formula, symmetry, case, theory, remark, result
ScPd4Au3, I4/mmm, "(100) surface, 10.2 Å film", HSE, -, mean density of states in a window of roughly ±0.2 eV centred on E_F 0.206 states/eV per atom
Mg3Zn3S4Te2, P3m1, "Br substituting for S (site 2 of 4), 1 in 12", HSE, "doubtful: the k-mesh, or the interpolation on it, may be too coarse", calculated largest energy gap near the Fermi level 1.061 eV
rhombohedral indium(III) sulfide(11-20), "R-3c, #167", film thickness 9.9 Å, r²SCAN, -, valence band maximum below the vacuum level 6.43 eV
CaY8, I4/mmm, "neutral Y vacancy (next to 2 Ca and 10 Y), 27-atom cell", r²SCAN, -, mean density of states in a window of roughly ±0.4 eV centred on E_F 1.633 states/eV per atom
monoclinic SnTiO3, "P2_1/m, #11", -, HSE, -, formation energy per atom -2.38 eV per atom
B1 lutetium monosulfide, -, "Cl incorporated on the S sublattice, with 6.25% chlorine", GGA-PBEsol, "doubtful: the k-mesh, or the interpolation on it, may be too coarse", mean density of states in a window of roughly ±0.4 eV centred on E_F 0.434 states/eV per atom
monoclinic Pd8CdAu7Bi2, "Cm, #8", -, MACE-MPA-0 (machine-learned potential), -, volume per atom 17.9 Å^3/atom
orthorhombic ordered Cs0.5K0.5C(010), "Pnma, #62", film thickness 11.7 Å, r²SCAN, -, valence band maximum below the vacuum level 3.56 eV
tetragonal CrPd14Te, "P4/mmm, #123", "neutral Pd-site vacancy (site 1 of 5), periodic cell with 32 atoms", r²SCAN, -, average outward displacement of the defect's nearest neighbors -0.051 angstrom; max. displacement of host atoms 0.077 angstrom
tetragonal bismuth oxytelluride, "I4/mmm, #139", "N incorporated on the Te sublattice, sublattice concentration 1/5", r²SCAN, doubtful: it includes the strain energy of another functional's geometry, substitutional energy 5.49 eV
triclinic ordered In0.125Ga0.875Te0.125Se0.875, "P1, #1", "neutral Se-site vacancy (site 5 of 7), periodic cell with 32 atoms", HSE06+D3(BJ), -, calculated largest energy gap near the Fermi level 0.706 eV; calculated gap between the highest occupied and lowest unoccupied levels 0.706 eV
tetragonal VPd, "P4/nmm, #129", -, MEAM (force field), doubtful: it relaxed to a cell whose proportions differ from the given one's by over 8%, elastic stiffness coefficient c44 76.19 GPa; Poisson's ratio (Voigt–Reuss–Hill average) 0.374